compound	case	theory	remark	binding energy (positive if bound) relative to a free H atom and a free OH radical (charge +2 before and after) [eV]	binding energy (positive if bound) relative to a free H atom and a free OH radical (charge 0 before and after) [eV]	binding energy (positive if bound) relative to a free H atom and a free OH radical (Fermi level at the VBM of 4H-SiC) [eV]	binding energy (positive if bound) relative to a free H atom and a free OH radical (Fermi level at mid-gap of 4H-SiC) [eV]	binding energy (positive if bound) relative to a free H atom and a free OH radical (Fermi level at the CBM of 4H-SiC) [eV]
O vacancy with added H and OH near the interface of nitrided SiO2 on the polar faces of 4H-SiC	nitrided SiO2/4H-SiC(0001) Si-face interface 1, 0.9 Å into the amorphous SiO2	DFT-HSE06	one site in one model; a lower structure may be missing; not checked against measurements	8.78	7.07	8.78	7.07	7.07